* hexagonal HSSm [P6_3/mmc]: r2SCAN enthalpy of formation -1.78 eV atom⁻¹
* YCrSbO6 [C2]: r2SCAN+U enthalpy of formation -2.47 eV atom⁻¹
* trigonal KO6P2Sc [P-31c]: r2SCAN enthalpy of formation -2.76 eV atom⁻¹
* rhombohedral BiCs2LaTe4 [R-3m]: HSE06+D3 enthalpy of formation -1.20 eV atom⁻¹
* cubic Ir4Sn4Sr3 [I-43m]: r2SCAN enthalpy of formation -0.58 eV atom⁻¹
* rhombohedral AlCs2F6K [R-3m]: r2SCAN enthalpy of formation -3.42 eV atom⁻¹
* tetragonal H3MgNi2 [I4/mmm]: PBE enthalpy of formation -0.19 eV atom⁻¹
* RbMn4As3 [P4/mmm]: r2SCAN+rVV10 enthalpy of formation -0.56 eV atom⁻¹
* tetragonal Pa2SnU [P4/mmm]: r2SCAN enthalpy of formation -0.16 eV atom⁻¹
* MgRuIrSb [P4/nmm]: r2SCAN enthalpy of formation -0.25 eV atom⁻¹
* rhombohedral N2NaV [R-3m]: r2SCAN enthalpy of formation -0.74 eV atom⁻¹
* LiVF3 [R3c]: PBE enthalpy of formation -2.63 eV atom⁻¹
* cubic Cs2I6LiSc [Fm-3m]: r2SCAN+rVV10 enthalpy of formation -1.59 eV atom⁻¹
* HgGa4Sb4Se [R3m]: HSE06 enthalpy of formation -0.28 eV atom⁻¹
* orthorhombic Ba4Na2O11W2 [Amm2]: r2SCAN enthalpy of formation -2.77 eV atom⁻¹
* tetragonal Co2H6LiMg [P4/mmm]: r2SCAN enthalpy of formation -0.22 eV atom⁻¹